F-terminated α-Al₂O₃(0001) (15.3 F/nm²), ligand transfer F* + SiCl4 → Cl* + SiFCl3, which hands Cl to a top Al atom (originally bonded to 3 O and 3 F; already with 1 Cl in place of as many F), 1.37 nm² cell; r²SCAN+rVV10 (remark: a surface atom is also pulled from its site; the product has a lower form); d(Cl–Al) of the new bond in the product: 2.06 angstrom